α-cristobalite SiO2(101) with 4.9 single silanols per nm², reaction Al-O-H* + TiCl4 → Al-O-TiCl3* + HCl (next cycle's ligand exchange; following O-H* + AlMe3 → O-AlMe2* + CH4 and then O-AlMe2* + H2O → O-AlMe(OH)* + CH4 and then O-AlMe(OH)* + H2O → O-Al(OH)2* + CH4; the grafted Al is bonded to one O and one OH of the surface), 1.63 nm² cell
functional: transition-state theory on HSE06-D3(BJ)//r²SCAN+rVV10
remark: r2SCAN+rVV10 missed its lab check on barriers; the starting surface has a lower form
decadic logarithm of the rate of passage over the barrier (s⁻¹ per empty site) starting from gas at 1 Torr and 400 °C: 4.5
decadic logarithm of the unimolecular rate constant (s⁻¹) for reaction of the adsorbed complex at 100 °C: 5.1
decadic logarithm of the unimolecular rate constant (s⁻¹) for reaction of the adsorbed complex at 200 °C: 6.8
decadic logarithm of the unimolecular rate constant (s⁻¹) for reaction of the adsorbed complex at 300 °C: 8.0
decadic logarithm of the unimolecular rate constant (s⁻¹) for reaction of the adsorbed complex at 400 °C: 8.8